Computed values

Sc2Ge2Se5 [P-3m1]; rVV10; min. optical phonon freq. at Γ (imag. as negative) -29.00 cm⁻¹
indium niobate [Cmmm], (001)-plane biaxial strain: -1%; PBEsol; computed band gap 2.09 eV
In2AlP2Sb [P3m1], on the lattice of In2AlAs2Sb; PBEsol; average nearest-neighbor distance 2.560 Å; average distance from the P site to its 4 nearest neighbors 2.574 Å
Hf2PbBaO6 [P4/mmm], at 5 GPa; PBEsol; average volume per atom 13.8 A^3/atom
hafnium silicate [F-43m], -2.4% biaxial (001) strain at constant perpendicular cell length; PBE; min. optical phonon freq. at Γ (imag. as negative) -126.1 cm⁻¹; average electronic part of the relative permittivity 2.227; zero-frequency electronic refractive index (directional average) 1.492; signed birefringence (nε − nω) 0.012 [measured: unstrained HfSiO4 (phase not stated): electronic permittivity = 3.8]
MoZrN2 [P-3m1], (11-20)-plane biaxial strain: +1%; PBE (remark: doubtful); average band velocity magnitude at EF 3.412 10⁵ m/s
magnesium oxide, -0.8% [111] uniaxial strain; GW (G0W0 from PBE); computed band gap 7.66 eV [measured: unstrained MgO (Fm-3m): band gap = 7.8 eV (direct)]
GeSi5 [Pmma]; PBE; average volume per atom 20.9 A^3/atom